We ran r2SCAN+rVV10 on cation–anion co-doped tetragonal HfO2 (P42/nmc) with Y on 6.25% of cation sites and F on 3.12% of anion sites (σ = 0, single SQS configuration, Hf30Y2O62F2) (remark: the tetragonal cell is distorted, and is tetragonal only on average; the atoms moved further after the cell was relaxed, which leaves some stress) and found that its effective coordination number of F is 2.5 and its mean bond length at F sites is 2.176 Å. When polar orthorhombic (Pca21) ZrO2 with Al on 3.12% of the cation sites and F on 1.56% of the anion sites (stress-free, one quasi-random Zr31AlO63F cell) is calculated with r2SCAN+rVV10, the effective coordination number of F is 1.6 and the mean bond length at F sites is 2.053 Å.